Computed values

Q: What does r2SCAN+rVV10 give for an I-42d ZnSnP2(110)/P-4m2 InGaP2(100) [zincblende (110)] junction?
A: The interfacial separation energy per unit area is 1.88 J/m², the d_min across the interface is 2.35 Å and the interfacial dipole shift is -0.10 eV.

Task: estimate the r2SCAN+rVV10 result for a R-3m Ba3As2O8(0001)/Pnma LaBO3(011) junction.
Answer: work of separation (WoS) 1.08 J/m², minimum atom–atom distance between film and substrate 2.46 Å and interface dipole potential step ΔV -0.19 eV